Simulation summary

When wolframite-type gallium niobate is calculated with r2SCAN, the mean nearest-neighbour (NN) distance of gallium for a coordination number of 6 is 1.993 Å.

We ran r2SCAN on Hf8AlGaGe2B4 (Imm2) (remark: doubtful: the cells may differ in a second way, such as a distortion that only some of them made, so their differences needn't come from the stated change) and found that its mean nearest-neighbour (NN) distance of gallium for a coordination number of 6 is 2.935 Å and its mean nearest-neighbour (NN) distance of aluminum for a coordination number of 6 is 2.917 Å.